## Zr2TiSnN4Cl4 in Fmm2
r2SCAN+rVV10 results
cell volume per atom: 19 Å3/atom

## Co₂AgCu₄(100) in #12, thickness t = 15.8 Å
vdW-DF-C09 results
remark: doubtful: it includes the strain energy of another functional's geometry
surface energy per unit area: 2.5 J/m2

## CdHgSeTe(112̄0) in #156, thickness t = 6.8 Å
PBE results
mean nearest-neighbour (NN) spacing: 2.694 Å
slab thickness between the outermost nuclei: 5.103 Å
minimum nearest-neighbour distance: 2.616 Å

## NaMnH₄(010) in #65, thickness t = 6.8 Å
PBE results
magnetic moment: 0.5 Bohr magnetons per atom